Calculations on a (100) slab of Mg2Ir3Zn6 (space group C2/m) (d_slab = 8.6 Å) with r2SCAN meta-GGA yield a density of states within about 0.2 eV of the Fermi level of 0.451 states/eV per atom.

With HISS, we obtain for a (10-10)-oriented film of Y2Pt4InAl (approximately 8 Å thick, with Ag on the outermost Pt sites) a density of states within about 0.2 eV of the Fermi level of 0.435 states/eV per atom.